compound  space group  case  lab value  method  remark  result
trigonal SrMgCu2Cd2  P-3m1  -  -  PET-OMAD-S (machine-learned potential)  -  volume 21 Å³ per atom
Mg2La2Ag2SiGe3  C2  -  -  LDA  -  density of states within about 0.4 eV of the Fermi level 0.394 states/eV per atom; energy of mixing from MgLaAgSi2 and MgLaAgGe2 in the I-4m2 structure 2.031 meV/atom
orthorhombic CsBrF2  Pnnm  at p = 4 GPa  -  r²SCAN  without LO-TO splitting  highest zone-center phonon frequency 451 cm⁻¹
tetragonal BaMnGe  P4/nmm  -2% (100) biaxial strain  -  GGA-PBEsol  doubtful: this method may have relaxed the cell to another structure than the given one; without LO-TO splitting  highest zone-center phonon frequency 280 cm⁻¹
orthorhombic ordered RbLiMg0.5Zn0.5Se2  C222  -  -  r2SCAN+D3(BJ)-ATM  -  formation energy -1.4 eV per atom
cubic Ra2YMoO6  Fm-3m  -  -  HSE06  -  lowest optical phonon at the zone centre (negative if imaginary) 86.07 cm⁻¹
Li2InGaSe4  I-4  at 3 GPa  -  GGA-PBEsol  -  static dielectric constant 9
tetragonal VIr2Rh  P4/mmm  -2% (110) biaxial strain  -  PET-OMAD-S (machine-learned potential)  -  energy relative to the unstrained cell 23.16 meV/atom; mean in-plane stress, positive in tension -14.48 GPa
orthorhombic Sr2HfO4  Pbam  +3% biaxial strain in (001), no Poisson relaxation  -  r2SCAN+D3(BJ)-ATM  -  energy relative to the unstrained cell 22.38 meV/atom; mean in-plane stress, positive in tension 7.521 GPa
rock-salt SnSe  Fm-3m  +2.4% [110] uniaxial strain, lateral dimensions fixed  -  LDA  -  lowest optical phonon at the zone centre (negative if imaginary) -29.33 cm⁻¹
hexagonal Zr2NTe  P6_3/mmc  -  -  PET-MAD-S 1.6 (machine-learned potential)  -  bulk modulus 134 GPa
Si4Ge3Sn  Cm  -2% biaxial strain in the (001) plane  -  GGA-PBEsol  -  longest distance from Ge to its first shell of neighbours 2.588 Å; strain normal to the (001) plane 1.221 %
orthorhombic LaYPtGe  Amm2  -  -  HSE06  -  calculated band gap 0.0 eV
tetragonal SiP  I4mm  in the GeP lattice  -  r²SCAN  -  mean distance to the nearest neighbour 2.352 Å; mean distance from the Si site to its 5 nearest neighbours 2.511 Å
tetragonal ordered CuIn0.5Ga0.5Se2  I-42m  -  -  HSE06  -  calculated smallest direct gap 0.849 eV
tetragonal LaO2  I4_1/amd  -  -  r²SCAN  -  volume 21 Å³ per atom
monoclinic AgCuGa2S2Te2  C2  -  -  HISS  -  calculated band gap 1.9 eV
TiPd4  I4/m  -  -  TASK  -  density of states within about 0.2 eV of the Fermi level 0.894 states/eV per atom
rhombohedral In4Ga3Sb3As4  R3m  -  -  PET-OMat-S (machine-learned potential)  without LO-TO splitting  highest zone-center phonon frequency 234 cm⁻¹
zinc-blende GaN  -  +3% (110) biaxial strain  unstrained GaN (zincblende, F-43m): band gap 3.23 eV (298 K)  BEEF-vdW  -  calculated band gap 1.1 eV
orthorhombic ordered Al0.25In0.25Ga0.5OF  Amm2  -  -  HSE06  -  volume 12 Å³ per atom
cubic ScHfPtPd  F-43m  -  -  PBEsol+DMFT  -  calculated band gap 0.0 eV
La4In3Ga  R-3m  -  -  PET-OMAD-S (machine-learned potential)  -  lowest optical phonon at the zone centre (negative if imaginary) 33.33 cm⁻¹
tetragonal Mn2GaSi  P4/mmm  in the Mn2AlSi lattice  -  GGA-PBEsol  -  calculated band gap 0.0 eV